* monoclinic hafnium oxide in P2₁/c, No. 14, (Ba_Hf + Ti_Hf) complex, most stable configuration of each charge state: DFT (r2SCAN) (remark: the supercell may bias an open shell's anisotropy; not checked against measurements) minimum principal component of the elastic dipole tensor, charge state -3, Fermi level at the valence band maximum (positive for expansion) 17.4 eV, second-largest principal value of the elastic dipole tensor P_ij at q = -3 with the Fermi level at the valence band edge (positive sign for expansion) 21.9 eV, elastic dipole tensor, max. principal value (q = -3, E_F at VBM, > 0 for expansion) 44.2 eV
* 4H-SiC in P63mc, Cl on C's site next to N on C's site, in its lowest form at each charge: DFT (r2SCAN) (remark: not checked against measurements) minimum principal component of the elastic dipole tensor, charge state +2, Fermi level at the valence band maximum (positive for expansion) 4.1 eV, second-largest principal value of the elastic dipole tensor P_ij at q = +2 with the Fermi level at the valence band edge (positive sign for expansion) 13.0 eV, elastic dipole tensor, max. principal value (q = +2, E_F at VBM, > 0 for expansion) 33.6 eV
* low quartz (silica), (Mg_Si + N_O) complex, most stable configuration of each charge state: DD-r2SCAN (remark: the supercell may bias an open shell's anisotropy; not checked against measurements) minimum principal component of the elastic dipole tensor for q = 0 (positive = expansive) -21.5 eV, intermediate eigenvalue of the elastic dipole tensor in charge state 0 (positive for lattice expansion) -0.1 eV, largest principal value of the elastic dipole tensor in charge state 0 (positive for lattice expansion) 14.3 eV